With DFT (r2SCAN), we obtain for a titanium–fluorine defect pair (Ti_Si–F_i) in 4H-SiC (4H polytype, charge +1, on the Si site with 4 C at 1.88 to 1.89 Å) a mean Bader charge per atom for 3 C atoms lying 2.1 Å from the defect center of -2.46 e, a Q_C (Bader, single atom at r = 2.4 Å from the defect centre) of -1.49 e, a Q_C (Bader, single atom at r = 3.0 Å from the defect centre) of -2.57 e, a Q_Si (Bader, single atom at r = 3.1 Å from the defect centre) of 2.75 e, a mean Bader charge per atom for 5 Si atoms lying 3.2 Å from the defect center of 2.72 e and a Q_Si (Bader, single atom at r = 3.3 Å from the defect centre) of 2.74 e. Calculations on a free-standing 1.07 nm thick (10-11) film of VSi2 (space group P6222) (23 atomic layers, both faces Si-terminated and cut 0.60 Å above the next Si layer) with RPBE on rescaled r2SCAN geometries (remark: not checked against measurements) yield a per-atom excess energy E_exc vs. bulk (0 K, extra atoms vs. diamond Si) of 0.278 eV/atom and a surface energy per nominal area at 0 K (excess atoms referenced to diamond-cubic Si) of 1.87 J m-2.